First-principles data

crystal	space group	system	method	remark	result
tantalum aluminum carbide (Ta3Al2C)	P4_132, #213	-	HSE06	-	computed VBM–CBM gap 0.00 eV
Co2TiO4	Imma	-	r2SCAN	not the ground state	a-axis lattice constant 5.886 Å; cell parameter along the b axis 5.948 Å; length of lattice vector c 8.512 Å
IrCo2Ni2Al5	P4mm	(110) surface, 8.2 Å film	PBEsol+DMFT	-	largest persistent d-electron local moment in the paramagnet 0.388 μB; largest instantaneous d-electron local moment 1.426 μB; ratio of the quasiparticle effective mass to the band mass 1.422
intermetallic PdSn	Pnma, #62	-	PET-MAD-S 1.6 (machine-learned potential)	-	formation energy -0.50 eV atom⁻¹
FeGa3 (iron trigallide)	P4_2/mnm, #136	-	HSE06	-	computed largest energy gap near the Fermi level 0.985 eV; computed energy gap between occupied and unoccupied states 0.985 eV
KIrF6 (potassium hexafluoroiridate(V))	-	(11-20)-oriented film, around 8 Å in thickness, indices relative to the ordered structure's axes	PBEsol	-	computed VBM–CBM gap 0.00 eV
Zr6CoIn2	P-62m	Sc substituting for Zr (13-fold site), 1 in 18	r2SCAN+SOC	-	average DOS within approximately ±0.4 eV of the Fermi level 1.044 states/eV per atom
intermetallic RhPtNi2	I-4m2, #119	(1 0 0)-oriented surface, film 3.6 angstroms in thickness	r2SCAN	-	specific surface energy 2.29 J/m^2
IrRh2Zn	I-4m2	-	PBEsol	-	volume 13.5 Å3/atom
intermetallic Pt3Cu	P4/mmm, #123	-	PBEsol	-	average DOS within approximately ±0.2 eV of the Fermi level 1.432 states/eV per atom; ⟨v_F⟩ 3.305 10⁵ m/s
vanadium hafnium tantalum carbide (VHfTaC3)	I4mm, #107	(1 1 0)-oriented surface, film 8.8 angstroms in thickness	HSE03	doubtful: it includes the strain energy of another functional's geometry	specific surface energy 1.29 J/m^2
Ta3Al	-	(010) film, about 10 Å thick (on the ordered crystal's own axes), with Ga for the outermost Al	HSE06	-	computed VBM–CBM gap 0.00 eV
scandium arsenide (Sc3As2)	Pnma, #62	-	r2SCAN+D3(BJ)	-	average DOS within approximately ±0.4 eV of the Fermi level 0.713 states/eV per atom
barium iridium silicide (BaIr4Si4)	I4/m, #87	Al-for-Si substitution (Al(Si)), 1 out of 12	MS-PBEl	-	average DOS within approximately ±0.4 eV of the Fermi level 0.274 states/eV per atom
InAl2PSb2	P3m1, #156	neutral Al antisite on the P site (Al(P)), 54 atoms per supercell, pure elements as reference	PBEsol	-	energy of formation 1.85 eV
cesium copper silver oxide (Cs2CuAgO2)	Fmmm, #69	-	PBEsol	doubtful	static ε_r 8.2
niobium boride (Nb3B2)	P4/mbm, #127	Y-for-Nb substitution (Y(Nb)) (6-fold site), 1 out of 18	PBEsol	-	substitutional energy 2.34 eV
Hf2Si (dihafnium silicide)	I4/mcm, #140	Be-for-Si substitution (Be(Si)), 1 out of 8	PBEsol	-	average DOS within approximately ±0.4 eV of the Fermi level 0.643 states/eV per atom
AgGaS2 (silver gallium disulfide)	Pmn2_1, #31	(1 0 0)-oriented surface, film 7.8 angstroms in thickness	HSE06	-	ionization potential (IP) 6.39 eV
yttrium iridium gallium silicide (Y2Ir3GaSi4)	P-4m2, #115	Al-for-Ga substitution (Al(Ga)), 1 out of 4	r2SCAN+D3(BJ)-ATM+SOC	-	average DOS within approximately ±0.4 eV of the Fermi level 0.435 states/eV per atom
intermetallic TiW	R3, #146	Nb-for-Ti substitution (Nb(Ti)) (12-fold site), 1 out of 16	HSE06	-	average DOS within approximately ±0.4 eV of the Fermi level 0.603 states/eV per atom
lanthanum nickel copper silicide (La2NiCuSi4)	C2, #5	Pb-for-Si substitution (Pb(Si)) (site 4 of 4), 1 out of 16	HSE06	-	average DOS within approximately ±0.4 eV of the Fermi level 0.252 states/eV per atom
lanthanum palladium gold antimonide (La2Pd3AuSb4)	C222, #21	Si-for-Sb substitution (Si(Sb)) (site 2 of 3), 1 out of 12	r2SCAN+SOC	doubtful: it includes the strain energy of another functional's geometry	substitutional energy -0.07 eV
intermetallic Mg3NiPd2Ga3	P-62m, #189	-	SevenNet-0 (machine-learned potential)	-	VRH shear modulus G 18.41 GPa; polycrystalline Young's modulus (Hill) 51.62 GPa; C11 124.8 GPa; C12 86.24 GPa; C13 82.74 GPa; C33 83.07 GPa
FePtNi2	P4/mmm	-	BEEF-vdW	-	average DOS within approximately ±0.4 eV of the Fermi level 0.920 states/eV per atom; DOS spin polarization near E_F -60.15 %; largest atomic spin magnetic moment 3.030 μB
CsPbIrH6	P3m1	neutral Cs vacancy, 72-atom cell, from the pure elements	LDA	doubtful: it includes the strain energy of another functional's geometry	energy of formation 3.19 eV
yttrium copper phosphide (YCu4P2)	P4_2/mnm, #136	neutral Cu antisite on the Y site (Cu(Y)), 28 atoms per supercell	HSE06	-	average DOS within approximately ±0.4 eV of the Fermi level 0.169 states/eV per atom
KZnB3O6	P-1, #2	Bi-for-Zn substitution (Bi(Zn)), 1 out of 4	vdW-DF	doubtful: it includes the strain energy of another functional's geometry	substitutional energy 2.79 eV
ZnGePAs	Cc	Te substituting for P, 1 in 8	HSE06	-	computed largest energy gap near the Fermi level 1.365 eV; computed energy gap between occupied and unoccupied states 0.000 eV
intermetallic Rh2CuAl8	C2/m, #12	(0 1 0)-oriented surface, film 6.8 angstroms in thickness	AM05	-	specific surface energy 1.41 J/m^2
Ba2Au2Al6Si3	I4mm	neutral Si vacancy (site 2 of 3), 26-atom cell, from the pure elements	HSE06	doubtful: it includes the strain energy of another functional's geometry	energy of formation 0.82 eV
intermetallic MgY2	P4/mmm, #123	(1 1 0)-oriented surface, film 10.3 angstroms in thickness	r2SCAN	-	specific surface energy 0.98 J/m^2